Simulation summary

r2SCAN meta-GGA run on ordered Mg0.8Cd0.2S [I4/m, tetragonal] finished: αV/3 at 300 K (r2SCAN, full QHA) = 17.3 10⁻⁶/K, proportion of the positive part of the thermal expansion coefficient α at 300 K cancelled by phonons with Grüneisen parameter γ < 0, from the r2SCAN functional = 0.00 %, absolute difference between the r2SCAN mean linear thermal expansion coefficient at 300 K and 17 × 10⁻⁶/K = 1.1 10⁻⁶/K
r2SCAN meta-GGA run on ZnPdAs [F-43m, cubic] finished: volume per atom = 17.4 Å³ per atom
r2SCAN+U run on V2HfSrO8 [P21/c, monoclinic] finished: E_form = -2.98 eV atom⁻¹
r2SCAN meta-GGA run on SnHgSrBa [P4/nmm, tetragonal] finished: volume per atom = 34.9 Å³ per atom
r2SCAN meta-GGA run on GaLi3Ge2 [Cmcm, orthorhombic] finished: spectral width of the hyperbolic region = 1.22 eV, C* (CIE L*C*h) = 2, perceptual lightness L* = 82, a* value = 0.00, b* component in CIE L*a*b* color space = -1, lowest plasma energy Ep over electric-field directions = 3.24 eV
r2SCAN meta-GGA run on Pd2In2Ga [P-3m1], (01-12) surface finished: surface energy per unit area = 1.01 J m⁻²
r2SCAN+rVV10 run on Sc3NaS4 [R-3m, rhombohedral] finished: volume per atom = 18.6 Å³ per atom
HSE06 hybrid DFT run on Ba2CaZn2As2F4 [I4/mmm] finished: calculated Eg = 1.29 eV
r2SCAN meta-GGA run on PdNb2Te6 [C2/m, monoclinic] finished: density = 7.07 g/cm3, decomposition energy ΔEd (compound minus competing phases) = 40 meV atom⁻¹, cohesive energy = 3.84 eV atom⁻¹, DOS at EF = 0.40 per eV per atom
strained cells' levels (r2SCAN, without spin-orbit coupling) run on Sn2Zn2As3P [C2, monoclinic] finished: conduction-band deformation potential = 6.6 eV
r2SCAN meta-GGA run on Mo5SrO8(011) [P21/c, monoclinic] finished: ionisation energy = 3.26 eV
r2SCAN meta-GGA run on Be13Cu2Te14(001) [Pm, monoclinic] (remark: may be polar) finished: surface energy per unit area = 0.43 J m⁻²
r2SCAN meta-GGA run on CaSr2Ge2N2(101) [P21/m, monoclinic] finished: electron work function = 2.63 eV
r2SCAN+rVV10 run on BiTeI [F-43m], (311) surface finished: surface energy per unit area = 0.27 J m⁻²
AMSET without the carriers' screening of phonons (r2SCAN's bands fitted to HSE06's, with spin-orbit coupling) run on Pb2SeS [R-3m], temperature: 900, bands: hse06, carriers: electrons, doping: 19 finished: n-type Seebeck coefficient S (10¹⁹ cm⁻³, 900 K, AMSET) = -203 μV K⁻¹, peak n-type thermoelectric power factor S²σ at 900 K from AMSET = 15.7 μW/(cm K²), (S²σ)_max along the best-performing axis (n-type, T = 900 K, AMSET) = 15.7 μW/(cm K²), best-to-worst-axis S²σ ratio at 900 K from AMSET, at the electron concentration that maximizes the best-axis S²σ = 1.0, peak n-type ZT at 900 K with an assumed lattice thermal conductivity = 0.64
r2SCAN meta-GGA run on CuCaLiSiS4 [P31, trigonal] finished: volume per atom = 19.9 Å³ per atom
r2SCAN meta-GGA run on Zn2SrN2 [P-3m1, trigonal] finished: volume per atom = 13.4 Å³ per atom
r2SCAN+rVV10 run on AlMg2NaS4 [Pmn21, orthorhombic] finished: density = 2.07 g/cm3, decomposition energy ΔEd (compound minus competing phases) = 37 meV atom⁻¹, cohesive energy = 4.12 eV atom⁻¹
HSE06+D3 run on BeSnSb2 [I-42d] finished: E_form = 0.00 eV atom⁻¹
ensemble Monte Carlo (on r2SCAN's valleys corrected by HSE06) run on In5AsP4 [I-4] finished: average electron velocity over the first 50 nm at 100 kV/cm = 5.33 10⁷ cm/s, electron vd (100 kV/cm) = 0.80 10⁷ cm/s
r2SCAN meta-GGA run on RbSb2O8P [C2/c, monoclinic] finished: E_form = -1.93 eV atom⁻¹
r2SCAN meta-GGA run on Sn2In2Pt15Th [P4/mmm, tetragonal] finished: rigidity modulus = 64 GPa, Young's modulus (Y) = 175 GPa
r2SCAN meta-GGA run on SnLa2S5(010) [Pbam, orthorhombic] finished: surface energy per unit area = 0.45 J m⁻²
r2SCAN+rVV10 run on Ag6TlSe [Cmcm] finished: rigidity modulus = 16 GPa, Young's modulus (Y) = 43 GPa